Calculated properties

[r2SCAN+rVV10] C3S2Cl4 in P21/c, no. 14: electron mass 16° off the [101] direction = 1.6 mₑ, electron mass 5° off the [10−1] direction = 3.5 mₑ, electron effective mass along the b axis = 16 mₑ
[r2SCAN+rVV10] LaSb3S6 in P21/m, no. 11: convex hull distance ΔE_hull = 4 meV/atom, energy of cohesion = 3.98 eV atom⁻¹, ρ = 4.52 g/cm3, formation energy E_f calculated with spin–orbit coupling (SOC) = -0.863 eV atom⁻¹